Calculated properties

According to r2SCAN+rVV10, the band of the C-C stretch of CH3 bonded to C (mixed with the N-C stretch of CH3 bonded to N; N-C stretch of CH2 bonded to C and N; the higher in wavenumber of 2 such; one mode per cell) at the reacting site after the step O-H* + (O)2Hf(NEtMe)2* → (O)3Hf(NEtMe)* + HNEtMe (earlier: Hf(NEtMe)4 binds at O-H and loses NEtMe as HNEtMe, then the grafted group loses NEtMe as HNEtMe to another O-H) on a-SiO2 terminated by OH at an areal density of 4.1 nm⁻² (cell covering 1.5 square nanometres) (remark: such values missed their lab check in r2SCAN+rVV10; one small patch, and a learned potential made the glass; the product may have lower forms) has an ω_harm of 1014 cm-1.
At the rev-vdW-DF2 level, the band of the bend of SiH bonded to three Ir (the lower in wavenumber of 2 such; one mode per cell) at the reacting site after the step SiH3* → SiH2* + H* (earlier: SiH4 dissociates at its bond to H) on Ir(111) (clean) (cell covering 1.0 square nanometres) (remark: such values missed their lab check in r2SCAN+rVV10; one H had left the Si atom beforehand, which the equation doesn't show; the product may have lower forms) shows an ω_harm of 515 cm-1.
According to r2SCAN+rVV10, the band of the torsion of OH bonded to Hf (one mode per cell) at the reacting site before the step O-H* + Ru(EtCp)(dmpd) → O-Ru(EtCp)* + Hdmpd (dmpd = 2,4-dimethylpentadienyl) on hydroxylated m-HfO2(-111) surface (OH coverage: 2.3 nm⁻² terminal, 2.3 nm⁻² bridging) (cell covering 1.3 square nanometres) (remark: such values missed their lab check in r2SCAN+rVV10) has an ω_harm of 534 cm-1 and a harmonic frequency with H replaced by D of 403 cm-1.
At the rev-vdW-DF2 level, the band of the Ru-C stretch of CH bonded to two C and Ru (mixed with the skeletal bend at CH bonded to two C and Ru; the higher in wavenumber of 2 such; one mode per cell) at the reacting site after the step RuCp2 → Ru(C5H5)* + C5H5* on bare Ru(0001) (1.0 nm² cell) (remark: such values missed their lab check in r2SCAN+rVV10; the product may have lower forms) shows an ω_harm of 383 cm-1.
At the DFT (PBEsol) level, the band of the Si-H stretch of SiH bonded to three Si (one mode per cell) at the reacting site before the step Si-H* + B2H6 → Si-B2H5* + H2 on H-passivated Si(100)-2×1 surface made up of H–Si–Si–H dimers (cell covering 1.2 square nanometres) shows an ω_harm of 2095 cm-1.
According to r2SCAN+rVV10, the band of the C-C stretch of CH3 bonded to C (mixed with the rock of CH3 bonded to C; skeletal bend at C bonded to three C and N; the highest in wavenumber of 3 such; 4 modes per cell) at the reacting site after the step N-H* + Mo(NtBu)2(NMe2)2 → N-Mo(NtBu)2(NMe2)* + HNMe2 on (0001)-oriented β-Si3N4 with 6.0 NH2 and 6.0 NH surface species per nm² (cell covering 1.5 square nanometres) (remark: such values missed their lab check in r2SCAN+rVV10; the product may have lower forms) has an intensity-weighted band center in the harmonic approximation of 1227 cm-1 and a harmonic frequency with H replaced by D of 1192 cm-1.
At the r2SCAN+rVV10 level, a gain peak (mostly the rock of CH3 bonded to C) in the infrared difference spectrum (after less before, reacting groups only, field normal to the surface, 20 cm-1 line width) of the step O-AlMe(OiPr)* + H2O → O-Al(OH)(OiPr)* + CH4 (earlier: AlMe2(OiPr) monomer binds at O-H and loses Me as CH4) on a-InGaZnO4 terminated by OH at an areal density of 6.9 nm⁻² (cell covering 1.2 square nanometres) (remark: such values missed their lab check in r2SCAN+rVV10; one small patch, and a learned potential made the glass; the product may have lower forms) shows an ω_harm of 1124 cm-1.